Calculated properties

Nb on Zr's site next to interstitial F in monoclinic ZrO2 (P21/c) (charge -2, spin 1, about C1 symmetry, nucleus: Zr with 7 O at 2.03 to 2.30 Å, 3.39 Å from the atom with the most spin) was studied in HSE06 hybrid DFT (remark: hardly checked against measurements for such a metal; the isotropic part is numerically unsure by about 3 MHz; the isotropic part lacks core polarization), where its ⁹¹Zr hyperfine interaction tensor eigenvalue closest to zero equals -3.23 MHz, its intermediate-magnitude principal value of the ⁹¹Zr hyperfine tensor equals -3.80 MHz and its ⁹¹Zr hyperfine interaction tensor eigenvalue of greatest magnitude equals -4.03 MHz.
Within r2SCAN meta-GGA, a Zn atom (bonded to 4 O; to 5 O without the defect; 3.06 Å from the defect) at an O vacancy (charge 0; the missing O was bonded to 2 In and 2 Zn; nearest metals In at 1.3 Å, Zn at 2.1 Å, In at 2.4 Å, Zn at 3.1 Å and Zn at 3.1 Å) in amorphous 2:1:3 indium-gallium-zinc oxide (remark: not checked against measurements; a learned potential made the glass; with the core hole its sign may differ) is found to have an initial-state zinc 1s core-electron binding energy minus its mean value in the film without defects of 0.57 eV and a defect-induced initial-state shift in the Zn 1s binding energy of the same atom of 0.55 eV.
an O vacancy with added 2 H near the interface of SiO2 on Si(001) (model 3) (0.3 Å into the Si from interface 1) was studied in TASK (remark: one site in one model; shallow levels aren't counted), where its q for all EF within the Si band gap equals 0.00 e.
One impact of a neutral 50 eV Ar atom on α-quartz SiO2(0001) with 9.7 geminal silanols per nm², after adding 5.6 HF per nm² (incident along the normal, aimed at a point 0.1 Å from the highest Si atom, on a line that passes 0.63 Å from O 3.1 Å above the top and 0.63 Å from H 2.6 Å above the top, slab at 0 K, at the moment of the greatest force on the projectile) was studied in r2SCAN+rVV10 on r2SCAN geometries (remark: not checked against measurements; one trajectory, not a mean), where its potential energy relative to the slab at rest and the projectile at infinity equals 13.10 eV.
the reaction Rh(CH2CHCHCH2)(Cp)* + O* → Rh(Cp)* + CH2CHCHCH2O* on Rh(211) was studied in harmonic transition-state theory on optB88-vdW//rev-vdW-DF2 (remark: the same calculation in rev-vdW-DF2 missed its lab check on barriers; an adsorbate's ring lies on the surface, and has nearly left its metal; the path may rise further; a much lower path may exist; only an estimate, as no saddle converged), where its 300 °C reverse rate constant per site at unit coverages, log10(k/s⁻¹) equals -6.5.
F_O in amorphous Ga-Zn oxide (Ga:Zn = 2:1) (at an O site originally bonded to Ga at 1.81 Å, Ga at 1.88 Å, Zn at 1.99 Å) was studied in HSE06 (relaxed in HSE06) (remark: a learned potential made the glass; not checked against measurements; one site in one model; one of its charges may have a lower form; includes a lasting rearrangement of the glass), where its transition level (+/-) below Ec equals -0.09 eV.
an O vacancy with added NH near the interface of SiO2 on the polar faces of 4H-SiC (0.9 Å into the amorphous SiO2 from interface 1, the Si face, (0001), of 4H-SiC against SiO2) was studied in HSE06 hybrid DFT (remark: one site in one model; not checked against measurements), where its EB vs. free NH radical, positive if bound, constant charge 0 equals 6.08 eV, its binding energy (positive if bound) relative to a free NH radical (Fermi level at the VBM of 4H-SiC) equals 5.38 eV, its binding energy (positive if bound) relative to a free NH radical (Fermi level at mid-gap of 4H-SiC) equals 6.08 eV and its binding energy (positive if bound) relative to a free NH radical (Fermi level at the CBM of 4H-SiC) equals 6.08 eV.
Within PBEsol on HSE06 geometries, Br on O's site in monoclinic HfO2 (P21/c) (charge +2, spin 1/2, on the O site with 3 Hf at a mean 2.08 Å, about C1 symmetry, nucleus: O with 3 Hf at 2.09 to 2.16 Å, 4.42 Å from the atom with the most spin) (remark: this charge is never the stable one) is found to have an isotropic part of the ¹⁷O hyperfine tensor of -3.98 MHz, an A_dip(¹⁷O) (A∥ = A_iso + 2A_dip) of -7.42 MHz, a ¹⁷O quadrupole coupling constant of -1.17 MHz and a spin density integrated over the atom's Voronoi cell of 0.048 electrons.
Within G0W0@ωB97X-D3(BJ)//ωB97X-D3(BJ), gaseous Cr(CO)5(NCMe) (name: (acetonitrile)pentacarbonylchromium) (remark: not checked against measurements) is found to have a binding energy of occupied level 7, counted from the highest, with levels of like energy grouped of 14.7 eV, a binding energy of occupied level 8, counted from the highest, with levels of like energy grouped of 15.1 eV, a binding energy of occupied level 9, counted from the highest, with levels of like energy grouped of 15.5 eV, a binding energy of occupied level 10, counted from the highest, with levels of like energy grouped of 16.4 eV, a binding energy of occupied level 11, counted from the highest, with levels of like energy grouped of 16.9 eV and a binding energy of occupied level 12, counted from the highest, with levels of like energy grouped of 17.8 eV.
C_O point defect close to the interface of amorphous HfO2 on amorphous InGaZnO4 (6.7 Å into the amorphous InGaZnO4 from interface 1) was studied in HSE06 hybrid DFT (remark: one site in one model; one charge is only metastable; a nearby site is lower; a lower state of another sort isn't counted; includes a wider rearrangement of the stack; this method missed its lab check), where its E(+4/+3) − EV, with EV of amorphous InGaZnO4 equals 3.68 eV.
Within RPBE on rescaled rev-vdW-DF2 geometries, one Sc atom replacing an Si atom in the topmost plane of the CsCl-type RuSi(110) surface terminated by both Ru and Si (remark: the same calculation in rev-vdW-DF2 missed its lab check on pure metals) is found to have a Sc-for-Si substitution energy vs. solid scandium and silicon of -0.86 eV and a segregation energy E_seg with respect to the same type of site at a depth of 4.2 Å (negative if this site is favoured) of -0.28 eV.
Within ωB97M-V//ωB97X-D3(BJ), the product complex of the gas-phase ligand exchange Nb((CH3)3CN)(N(CH3)2)3 + Si2H6 → NbH((CH3)3CN)(N(CH3)2)2 + CH3N(CH3)SiH2SiH3 (singlet) (remark: not checked against measurements) is found to have a H(298 K) − ΣH(free reactants, 298 K) of -7.9 kJ/mol.